SiGe5N8 in Pm, #6
functional: PBEsol
remark: doubtful: it includes the strain energy of another functional's geometry
ΔHf: -0.4 eV atom⁻¹

RuGa3 in P42/mnm, #136
functional: r2SCAN
electron band mass: 0.65 m₀

TiNbC2 in P4/mmm, #123
functional: PBE
resistivity–mean free path product in the basal plane: 9.784 10⁻¹⁶ Ω m²
product of resistivity and electron mean free path along the c direction: 9.344 10⁻¹⁶ Ω m²

GeSiO4 in Cmmm, #65, -1% uniaxial strain along [100]
functional: GW (G₀W₀@PBE)
calculated min. direct gap: 5.120 eV